Simulation summary

DD-PBE0 on HSE06 geometries run on GaN, iron-sulfur pair (FeGa–SN), charge +1, spin 5/2, about C3v symmetry, nucleus: Ga with 4 N at 1.93 to 1.96 Å, 2.92 Å from the atom with the most spin, mean of 3 alike (remark: the sign means little, as η is near 1) finished: ⁶⁹Ga nuclear quadrupole coupling eQV_zz/h = -10.1 MHz
DD-PBE0 on HSE06 geometries run on monoclinic Ga2O3, lithium-titanium pair (LiGa–TiGa), charge +2, spin 3/2, on the Ga site with 4 O at a mean 1.84 Å and the Ga site with 6 O at a mean 2.00 Å, about Cs symmetry, nucleus: Ga with 4 O at 1.82 to 1.89 Å, 3.54 Å from the atom with the most spin, mean of 2 alike (remark: the ground state is unsure) finished: ⁶⁹Ga nuclear quadrupole coupling eQV_zz/h = 24.6 MHz, net unpaired spin inside the atomic Voronoi polyhedron = -0.006 electrons